Computed values

We ran r²SCAN, corrected for spin-orbit coupling on Na3Sn2ClF6 in R-3c and found that its formation energy is -2.6 eV per atom.
We ran PBE0 on rubidium iron molybdate in P-3m1 and found that its formation energy is -2.0 eV per atom.
We ran BEEF-vdW on pyrochlore lanthanum hafnate and found that its formation energy is -3.6 eV per atom.
We ran vdW-DF3-opt2 on alamosite (lead metasilicate) and found that its formation energy is -2.3 eV per atom. Measurements on it find a formation enthalpy of -273.83 kcal/mol (alamosite).